Calculated properties

La-substituted m-phase HfO<sub>2</sub> (P21/c) with a La cation fraction of 6.25% and a compensating O-vacancy fraction of 1.56%, epitaxially strained to the (001) plane of the polar phase at -2% biaxial strain, in its own lowest-energy orientation, single Hf<sub>30</sub>La<sub>2</sub>O<sub>63</sub> SQS by r2SCAN+rVV10 => average QTAIM atomic charge of La 2.12 e, average QTAIM atomic charge of Hf 2.71 e, average QTAIM atomic charge of O -1.36 e
lanthanum and titanium co-doped monoclinic HfO<sub>2</sub> (P21/c) on 12.5% and 6.25% of cation sites respectively, with 3.12% of O sites vacant for charge compensation, stress-free, Hf<sub>26</sub>La<sub>4</sub>Ti<sub>2</sub>O<sub>62</sub> SQS supercell, one configuration by r2SCAN+rVV10 => average QTAIM atomic charge of La 2.14 e, average QTAIM atomic charge of Hf 2.71 e, average QTAIM atomic charge of Ti 2.33 e, average QTAIM atomic charge of O -1.35 e
wurtzite AlN alloyed with La at 25% of cation sites, with La filling contiguous (0001) planes in turn, Al<sub>36</sub>La<sub>12</sub>N<sub>48</sub> periodic cell, no epitaxial constraint, relaxed lattice by r2SCAN+rVV10 => average QTAIM atomic charge of La 1.61 e, average QTAIM atomic charge of Al 2.48 e, average QTAIM atomic charge of N -2.27 e
tetragonal (P42/nmc) Hf0.5Zr0.5O2 with La on 6.25% of the cation sites, Ge on 3.12% of the cation sites and compensating vacancies on 1.56% of the O sites, stress-free, one quasi-random Zr15Hf14La2GeO63 cell by r2SCAN+rVV10 => average QTAIM atomic charge of La 2.16 e, average QTAIM atomic charge of Hf 2.73 e, average QTAIM atomic charge of Zr 2.69 e, average QTAIM atomic charge of Ge 2.50 e, average QTAIM atomic charge of O -1.36 e
La/Gd co-doped HfO<sub>2</sub> (3.12/3.12 cat.%, antipolar o-phase, Pbca) with 1.56% of its O sites vacant for charge balance, stress-free, Hf<sub>30</sub>LaGdO<sub>63</sub> SQS supercell, one configuration by r2SCAN+rVV10 => average QTAIM atomic charge of La 2.12 e, average QTAIM atomic charge of Hf 2.73 e, average QTAIM atomic charge of Gd 2.21 e, average QTAIM atomic charge of O -1.37 e
lanthanum and scandium co-doped monoclinic HfO<sub>2</sub> (P21/c) on 3.12% and 3.12% of cation sites respectively, with 1.56% of O sites vacant for charge compensation, stress-free, Hf<sub>30</sub>LaScO<sub>63</sub> SQS supercell, one configuration by r2SCAN+rVV10 => average QTAIM atomic charge of La 2.12 e, average QTAIM atomic charge of Hf 2.72 e, average QTAIM atomic charge of Sc 2.13 e, average QTAIM atomic charge of O -1.36 e
polar orthorhombic (Pca21) Hf<sub>0.5</sub>Zr<sub>0.5</sub>O<sub>2</sub> with La on 6.25% of the cation sites and compensating vacancies on 1.56% of the O sites, film orientation (001), -1% biaxial strain, Hf<sub>15</sub>Zr<sub>15</sub>La<sub>2</sub>O<sub>63</sub> simulation cell, one quasi-random structure by r2SCAN+rVV10 => average QTAIM atomic charge of La 2.13 e, average QTAIM atomic charge of Hf 2.72 e, average QTAIM atomic charge of Zr 2.68 e, average QTAIM atomic charge of O -1.35 e
La-doped tetragonal (P42/nmc) Hf<sub>0.5</sub>Zr<sub>0.5</sub>O<sub>2</sub> with La on 12.5% of cation sites and compensating vacancies on 3.12% of O sites, epitaxially strained to the (001) plane of the polar phase at -2% biaxial strain, in its own lowest-energy orientation, single Hf<sub>14</sub>Zr<sub>14</sub>La<sub>4</sub>O<sub>62</sub> SQS by r2SCAN+rVV10 (remark: the tetragonal cell is distorted, and is tetragonal only on average) => average QTAIM atomic charge of La 2.14 e, average QTAIM atomic charge of Hf 2.72 e, average QTAIM atomic charge of Zr 2.68 e, average QTAIM atomic charge of O -1.36 e
polar o-phase HfO<sub>2</sub> (Pca2_1) doped with La on 6.25% of cation sites, with 1.56% of the O sites vacant for charge compensation and a further 1.56% vacant uncompensated, stress-free, Hf<sub>30</sub>La<sub>2</sub>O<sub>62</sub> SQS supercell, one configuration by r2SCAN+rVV10 => average QTAIM atomic charge of La 2.04 e, average QTAIM atomic charge of Hf 2.69 e, average QTAIM atomic charge of O -1.37 e
P42/nmc-phase Hf<sub>0.5</sub>Zr<sub>0.5</sub>O<sub>2</sub> with 3.12% La and 3.12% Al cation substitution, compensated by vacancies on 1.56% of the O sites, stress-free, Hf<sub>15</sub>Zr<sub>15</sub>LaAlO<sub>63</sub> SQS supercell, one configuration by r2SCAN+rVV10 (remark: the tetragonal cell is distorted, and is tetragonal only on average) => average QTAIM atomic charge of La 2.17 e, average QTAIM atomic charge of Hf 2.74 e, average QTAIM atomic charge of Zr 2.69 e, average QTAIM atomic charge of Al 2.59 e, average QTAIM atomic charge of O -1.37 e
La,Nb:HfO<sub>2</sub>, orthorhombic Pbcn, 6.25% La + 6.25% Nb on cation sites, stress-free, Hf<sub>28</sub>La<sub>2</sub>Nb<sub>2</sub>O<sub>64</sub> SQS supercell, one configuration by r2SCAN+rVV10 => average QTAIM atomic charge of La 2.17 e, average QTAIM atomic charge of Hf 2.73 e, average QTAIM atomic charge of Nb 2.89 e, average QTAIM atomic charge of O -1.35 e
P21/c Hf<sub>0.5</sub>Zr<sub>0.5</sub>O<sub>2</sub> co-doped with 3.12% La on the cation sublattice and 1.56% F on the anion sublattice, stress-free, Zr<sub>16</sub>Hf<sub>15</sub>LaO<sub>63</sub>F SQS supercell, one configuration by r2SCAN+rVV10 => average QTAIM atomic charge of La 2.16 e, average QTAIM atomic charge of Hf 2.72 e, average QTAIM atomic charge of Zr 2.68 e, average QTAIM atomic charge of O -1.35 e, average QTAIM atomic charge of F -0.80 e
polar orthorhombic (Pca21) ZrO<sub>2</sub> with La on 6.25% of the cation sites and Ta on 6.25% of the cation sites, film orientation (001), -2% biaxial strain, Zr<sub>28</sub>La<sub>2</sub>Ta<sub>2</sub>O<sub>64</sub> simulation cell, one quasi-random structure by r2SCAN+rVV10 => average QTAIM atomic charge of La 2.14 e, average QTAIM atomic charge of Zr 2.68 e, average QTAIM atomic charge of Ta 3.03 e, average QTAIM atomic charge of O -1.34 e
monoclinic (P21/c) HfO2 with La on 12.5% of the cation sites and compensating vacancies on 3.12% of the O sites, clamped to the polar phase's (111) plane at +2% biaxial strain, in its own lowest orientation, one quasi-random Hf28La4O62 cell by r2SCAN+rVV10 => average QTAIM atomic charge of La 2.14 e, average QTAIM atomic charge of Hf 2.71 e, average QTAIM atomic charge of O -1.36 e